At the r²SCAN level, Zr2Ag4Zn3 (001) (space group Fmmm) (20.1 Å thick) shows an average nearest-neighbor distance of 2.700 Å, a slab thickness d between the centres of the outermost atoms of 18.23 Å and a shortest interatomic contact of 2.506 Å.